{"formula": "reaction cyclo[CCCHCHCH]* → CCHCHCHC* on Mo(110) precovered with 10.7 O per nm²", "case": "1.12 nm² cell", "xc": "harmonic transition-state theory on RPBE//rev-vdW-DF2", "remark": "the layer rearranges into a higher form than its reference, and a lower one may exist; the layer has a lower arrangement that the search missed; the barrier may be far too high, as the path may not begin at the reactant's lowest pose", "log10(k_rev/s⁻¹) at 300 °C": 5.0}